Computed values

Br₆Cd₂Sr (R-3), (0001) surface plane, against: CdTe by band alignment (HSE06, as a correction to r2SCAN+rVV10) → E_CBM − E_CBM(CdTe) at the HSE06 level 0.34 eV, hole barrier height Φh from CdTe (HSE06) 2.29 eV, HSE06 min(CBO, VBO) vs. CdTe 0.34 eV